Simulation summary

perturbation theory (r2SCAN) predicts that ordered KIn0.5Al0.5Sn2 (Cc) (temperature: 900, bands: hse06, carriers: electrons, doping: 19) has an electronic dielectric constant supplied to AMSET of 18.4.
perturbation theory (r2SCAN) gives ordered Mg0.5Hg0.25Zn0.25Sb (Pc) (temperature: 600, bands: hse06, carriers: electrons, doping: 19) an electronic dielectric constant supplied to AMSET of 18.5.
perturbation theory (r2SCAN) gives Ba2YMgSb3 (P6_3/mmc) (temperature: 600, bands: hse06, carriers: electrons, doping: 19) an electronic dielectric constant supplied to AMSET of 11.8.
perturbation theory (r2SCAN) predicts that α-ZrNI (temperature: 900, bands: hse06, carriers: electrons, doping: 18) has an electronic dielectric constant supplied to AMSET of 6.0.
perturbation theory (r2SCAN) gives ordered CdGeAs1.5P0.5 (C2) an electronic dielectric constant supplied to AMSET of 13.2.
perturbation theory (r2SCAN) gives Cu3WSbTe3 (R3m) (temperature: 900, bands: hse06, carriers: electrons, doping: 19) an electronic dielectric constant supplied to AMSET of 10.6.
perturbation theory (r2SCAN) predicts that Tl3AlSi2Te6 (P-31c) (temperature: 600, bands: hse06, carriers: electrons, doping: 19) has an electronic dielectric constant supplied to AMSET of 10.6.
perturbation theory (r2SCAN) predicts that sulvanite-type Cu3TaTe4 (temperature: 900, bands: hse06, carriers: electrons, doping: 19) has an electronic dielectric constant supplied to AMSET of 8.4.
perturbation theory (r2SCAN) gives Ag3Cu3Ta2Te8 (R3m) (temperature: 600, bands: hse06, carriers: electrons, doping: 19) an electronic dielectric constant supplied to AMSET of 7.4.
perturbation theory (r2SCAN) gives CuAuSiTe3 (P2_1) (temperature: 600, bands: hse06, carriers: electrons, doping: 19) an electronic dielectric constant supplied to AMSET of 14.8.
perturbation theory (r2SCAN) gives FeAsP (Pmn2_1) (temperature: 900, bands: hse06, carriers: holes, doping: 19) an electronic dielectric constant supplied to AMSET of 20.3.
perturbation theory (r2SCAN) gives Sn5TeS4 (Cc) (temperature: 600, bands: hse06, carriers: holes, doping: 19) an electronic dielectric constant supplied to AMSET of 11.6.